DFT results

At the HSE03 level, Ag substituting for Cu in ScCu4In (F-43m) (1 in 16) shows a near-Fermi-level density of states (DOS, window half-width ≈ 0.4 eV) of 0.199 states/eV per atom.
At the GGA-PBEsol level, Cu2Co2AlTa (#44) shows a near-Fermi-level density of states (DOS, window half-width ≈ 0.4 eV) of 0.766 states/eV per atom.
At the OFR2 level, AlV2C MAX phase (#194) shows a near-Fermi-level density of states (DOS, window half-width ≈ 0.4 eV) of 0.561 states/eV per atom.
According to r²SCAN, GaAu4Ba2Ge3 (#115) has a near-Fermi-level density of states (DOS, window half-width ≈ 0.4 eV) of 0.451 states/eV per atom.